Formula & Symmetry & Case & Functional & Remark & Result \\
\hline
the reaction Ru(acac)3* → Ru(acac)2* + acac* on Ru(0001) precovered with 5.0 O per nm² & - & 1.59 nm² cell, acac: acetylacetonate & r2SCAN+rVV10//rev-vdW-DF2 & the same calculation in rev-vdW-DF2 missed its lab check on clean surfaces' barriers; the barrier may be far too high, as the path may not begin at the reactant's lowest pose; DFT didn't follow the whole path & forward activation barrier from the adsorbed reactant 1.42 eV \\
bare (001) surface of C54-TiSi$_{2}$ & - & Ti atom (bonded to 4 F, and to 2 Si of the surface) of intact adsorbed TiF4, adsorbate coverage of 0.64 per nm² & r2SCAN ΔSCF on r2SCAN+rVV10 geometries & its lab check passed, but had no case like this; the thin slab distorts; the surface is metastable, as it has a lower form; its calibration, in a metal, may not carry over; less sure for a transition metal in a compound & Ti 2p3/2 core-level binding energy relative to E$_{F}$ (calibrated against one experimental peak) 455.59 eV \\
cobalt disilicide (CoSi$_{2}$) & Fm$\bar{3}$m, cubic & (111) cleavage with Si replacing Co atoms at the fracture plane, fluorite (C1) lattice, Si areal density 2.05 nm⁻², i.e. 1 Si per 4 in-plane primitive cells, charge-neutral supercell, cut between planes spaced 1.53 Å, both fracture surfaces Si-terminated & r2SCAN+rVV10 on r2SCAN geometries & not checked against measurements & change in relaxed work of separation per Si atom (bulk-to-surface segregation energy, negative if embrittling) -0.94 eV; relative change in relaxed work of separation with respect to the pure crystal -8.0 %; relaxed W$_{sep}$ (total for the two surfaces) 3.53 J/m² \\
amorphous Ga-Zn-O with Ga:Zn = 5:1 & - & O atom (bonded to 3 Ga; 2.57 Å from the defect) at an O vacancy holding one H (charge -1; as H on metal; the missing O was bonded to 2 Ga and 1 Zn; nearest metals Ga at 1.4 Å, Ga at 1.8 Å, Zn at 2.8 Å, Ga at 3.2 Å and Ga at 3.3 Å) & r2SCAN & such values missed their lab check; a learned potential made the glass; metals trap two of the electrons & electric quadrupole coupling constant C_Q of the O-17 nucleus 6.44 MHz; asymmetry η$_{Q}$ of the quadrupole coupling tensor 0.07 \\
surface reaction CH$_{2}$CCH* + O* ⟶ CHCCH* + OH* on the Rh(100) slab & - & - & harmonic transition-state theory on rev-vdW-DF2 & this method missed its lab check on barriers & log10 of the forward rate constant in s⁻¹ at 200 °C, per site at unit coverages 2.8; log10 of the forward rate constant in s⁻¹ at 300 °C, per site at unit coverages 4.5; log10 of the forward rate constant in s⁻¹ at 400 °C, per site at unit coverages 5.8; base-10 logarithm of the per-site reverse rate constant in s⁻¹ at 300 °C and unit coverages 5.9 \\
iridium(IV) oxide (IrO$_{2}$) & P4$_{2}$/mnm, tetragonal & $\mathrm{Ge_{Ir}}$ defect, chemical-potential range limited by precipitation of the pure elements or by vacancies forming spontaneously, without other compounds as competing phases & PBEsol on r2SCAN geometries & not checked against measurements & heat of solution of bulk germanium at the Ir-rich limit -2.22 eV; heat of solution of bulk germanium at the O-rich limit -4.88 eV \\
(010) β-Ga$_{2}$O$_{3}$ hydroxylated to 5.8 bridging and 5.8 terminal OH/nm² & - & C atom (in C5H7O2; bonded to 3 H and C; 2.8 Å above the adsorbate-free surface's top heavy atom) of reacted acetylacetone (enol) (split into C5H7O2 (on Ga) and H (on O)), adsorbate coverage of 0.73 per nm² & r2SCAN on r2SCAN+rVV10 geometries & other products may be lower & Bader atomic charge q(C) in the electronic ground state -0.01 e; final-state partial charge on C from Bader analysis, including the charge of the core hole -1.12 e; Bader electron gain ΔN of the adsorbate in response to core ionization (overestimates the transferred charge) 0.10 \\
Pb-substituted perovskite CaTiO$_{3}$ (1 Pb on Ca sites per 8 formula units) & - & σ = 0, SG Pm, a$_{pc}$ ≤ b$_{pc}$ ≤ c$_{pc}$, single-domain, T = 0 K, constant strain & LDA & the same calculation in r2SCAN+rVV10 missed its lab check; the perovskite cell's tilts and polarity may come from its cation order; the cell is polar, so this may be a frozen ferroelectric's response; r2SCAN+rVV10 overestimates undoped CaTiO3's permittivity & directionally averaged static relative permittivity ε$_{r}$ 225; static dielectric constant ε$_{0}$ in the a direction 213; total (electronic + ionic) dielectric constant along b 302; c-axis static κ 159 \\
bare Cu(111) & - & S atom (bonded to 4 F, and to Cu of the surface) of intact adsorbed SF4, coverage 1.14 per nm² & r2SCAN ΔSCF on r2SCAN+rVV10 geometries & not checked against measurements & S 2p3/2 BE shift from S with 4 bonded F neighbors in SF$_{4}$ vapor (WF of the adsorbate-free surface added) -4.68 eV; initial-state S 2p3/2 binding energy shift (vs. S bound to 4 F in gaseous SF$_{4}$, work function of the adsorbate-free surface added) 0.22 eV; final-state (FS) term of the S 2p3/2 CLS (ref. S bound to 4 F in SF$_{4}$ gas, adsorbate-free surface WF added) -4.90 eV \\
zirconium(III) nitride (ZrN) & Fm$\bar{3}$m, cubic & one Br atom captured by the Zr monovacancy & r2SCAN+rVV10 on rescaled r2SCAN geometries & not checked against measurements; the small cell strains the interstitial, raising its energy & log₁₀ c$_{v}$ for 50% Br trapping at 100 °C (c$_{v}$ in vacancies per host atom) -64.5; log₁₀ c$_{v}$ for 50% Br trapping at 400 °C (c$_{v}$ in vacancies per host atom) -36.0; log₁₀ c$_{v}$ for 50% Br trapping at 800 °C (c$_{v}$ in vacancies per host atom) -22.8 \\
the gas-phase protolysis RuF5 + CH3CH2OH → Ru(CH3CH2O)F4 + HF & - & - & PW6B95-D3(BJ)//ωB97X-D3(BJ) & the same calculation in ωB97M-V missed its lab check on transition metals' reaction enthalpies & enthalpy change of the reaction at 298 K -80.7 kJ/mol \\
the aqueous equilibrium [Pb(H2PO4)(H2O)4]⁺ + H2O ⇌ [Pb(HPO4)(H2O)5] + H⁺ & - & ligand, in any protonation state: phosphate & r2SCAN-D4/SMD//B3LYP-D4 with 12 explicit outer waters & the same calculation in ωB97M-V/SMD missed its lab check; the method's mean absolute error on like measurements is 2.6 log units & −log₁₀ K$_{a}$ (T = 25 °C) -0.1 \\
the reaction CH3CHCH* → CH3CCH* + H* on Al/Ru-terminated RuAl(110) & - & - & optB88-vdW//rev-vdW-DF2 & the same calculation in rev-vdW-DF2 missed its lab check; the saddle is mainly another motion than the bond's breaking & forward activation barrier from the adsorbed reactant 0.47 eV \\
aqueous conversion of [Zr(H3SiO4)(OH)2(H2O)3]⁺ (distorted octahedral, singlet, ligand bound by 1 O, protonated at O ×3) to [Zr(H3SiO4)(OH)2(H2O)4]⁺ (pentagonal bipyramidal, singlet, ligand bound by 1 O, protonated at O ×3) & - & balanced by liquid water; ligand, in any protonation state: silicate & r2SCAN-D4/SMD//B3LYP-D4 with no outer waters & not checked against measurements & standard free energy change ΔG° at 25 °C 32.0 kJ/mol \\
CaF2 & Fm-3m & La on Ca's site next to a vacancy of F, in its lowest form at each charge & r2SCAN & the supercell may bias an open shell's anisotropy; not checked against measurements & minimum eigenvalue of the elastic dipole tensor P(q = -1), electron chemical potential at the VBM (positive for a defect that expands the host) 10.1 eV; elastic dipole P$_{mid}$ (intermediate eigenvalue, positive for outward expansion of the crystal), charge -1, E$_{F}$ = VBM 10.1 eV; maximum eigenvalue of the elastic dipole tensor P$_{ij}$ for q = -1 and E$_{F}$ = E$_{VBM}$ (positive = expansive) 10.7 eV \\
short-circuited W(110)/wurtzite AlN(0001)/W(110) capacitor & - & 8 cation planes thick, bcc W strained to fit the film, abrupt single-domain model, polarized from bottom to top, with one N vacancy in the layer of cation plane 3 from the bottom, one per 42 Å², neutral cell, planes counted from the interface that the polarization points away from & r2SCAN+rVV10 & not checked against measurements & band shift due to the defect at cation plane 1, relative to E$_{F}$ -0.17 eV; band shift due to the defect at cation plane 2, relative to E$_{F}$ -0.87 eV; band shift due to the defect at cation plane 3, relative to E$_{F}$ -1.48 eV; band shift due to the defect at cation plane 4, relative to E$_{F}$ -1.08 eV; band shift due to the defect at cation plane 5, relative to E$_{F}$ -0.81 eV; band shift due to the defect at cation plane 6, relative to E$_{F}$ -0.55 eV \\
magnesium monoxide (MgO) & Fm$\bar{3}$m, cubic & $\mathrm{Rh_{Mg}}$ defect, charge 0, spin 1/2, about D4h symmetry, nucleus: Mg with 6 O at 2.09 to 2.13 Å, 2.98 Å from the atom with the most spin, mean of 8 alike & HSE06 & the isotropic part lacks core polarization & ²⁵Mg Fermi contact term a$_{iso}$ 0.46 MHz; axial component b of the ²⁵Mg hyperfine tensor (A$_{∥}$ = A$_{iso}$ + 2b) -0.14 MHz \\
Mo impurity in the coherent twin boundary (Σ3 [1$\bar{1}$0](111) symmetric tilt) of FCC Ir & - & substitutional (Ir replaced), solute loading 3.12 atoms per nm² & PBEsol + Landauer transport & the same calculation in r2SCAN missed its lab check on pure metals' clean boundaries; may not be converged & change in specific resistance relative to the clean grain boundary 0.163 fΩ m²; resistance-area product 0.260 fΩ m²; mean reflection coefficient for electrons 33.2 %; conductance per area from the Landauer formula 1.276 ×10¹⁵ S/m² \\
amorphous In-Ga-Zn oxide (In:Ga:Zn = 5:1:3) & - & In atom (bonded to 6 O; 3.31 Å from the defect) at an O vacancy (charge +2; the missing O was bonded to 2 In and 2 Zn; nearest metals In at 2.1 Å, Zn at 2.4 Å, In at 2.5 Å, Zn at 2.7 Å and Zn at 2.9 Å) & HSE06 on r2SCAN geometries & such values missed their lab check, which had only other elements; a learned potential made the glass; includes a lasting rearrangement of the glass & ¹¹⁵In NMR quadrupolar coupling parameter C_Q -180 MHz \\
amorphous Ga-Zn-O with Ga:Zn = 1:2 & - & O atom (bonded to 1 Ga and 3 Zn at 1.89 to 2.04 Å), defect-free, melt-quenched sample 3 & r2SCAN & such values missed their lab check; a learned potential made the glass & electric quadrupole coupling constant C_Q of the O-17 nucleus -2.56 MHz; asymmetry η$_{Q}$ of the quadrupole coupling tensor 0.22 \\
m-hafnium dioxide & - & $\mathrm{Mg_{Hf}}$-$\mathrm{Ta_{Hf}}$, charge 0, spin 1/2, about C1 symmetry, nucleus: Mg with 6 O at 2.01 to 2.25 Å, part of the defect, 2.16 Å from the atom with the most spin & PBEsol on HSE06 geometries & this charge is never the stable one & C$_{Q}$(²⁵Mg) 3.95 MHz; integrated spin magnetization in the atom's Voronoi volume -0.003 electrons \\
corundum (aluminium oxide) & - & $\mathrm{C_{O}}$-$\mathrm{Zn_{Al}}$, charge 0, spin 1/2, about C1 symmetry, nucleus: Al with 5 O at 1.85 to 1.99 Å and 1 C at 2.04 Å, 2.04 Å from the atom with the most spin & PBEsol on HSE06 geometries & this charge is never the stable one; the isotropic part lacks core polarization & isotropic hyperfine parameter a for ²⁷Al 50.8 MHz; ²⁷Al anisotropic hyperfine constant b (A∥ = a + 2b) 6.68 MHz \\
amorphous In-Ga oxide (In:Ga = 2:1) & - & O atom (bonded to 4 In; 2.97 Å from the defect) at an O vacancy holding one H (charge +1; as H on metal; the missing O was bonded to 4 In; nearest metals In at 2.0 Å, In at 2.3 Å, In at 2.4 Å, In at 2.5 Å and In at 3.3 Å) & LAK on r2SCAN geometries & such values missed their lab check; a learned potential made the glass; includes a lasting rearrangement of the glass & electric quadrupole coupling constant C_Q of the O-17 nucleus -3.22 MHz \\
otherwise clean GaP(001)-2×4 with mixed dimers & - & reaction AsH3(g) + Cl* → AsH2* + HCl(g) (exchange with a surface group; the molecule's H atom bonds to the surface group's Cl atom, and the rest of the molecule stays on the surface) at a surface Ga atom, a neighbouring P bears H, 2.36 nm² cell & RPBE//r2SCAN+rVV10 & not checked against measurements & ΔE$_{rxn}$ (separated reactants → separated products) 0.54 eV; ΔE (separated reactants → adsorbed products, before desorption) 0.51 eV; energy of desorption of the volatile reaction product 0.03 eV \\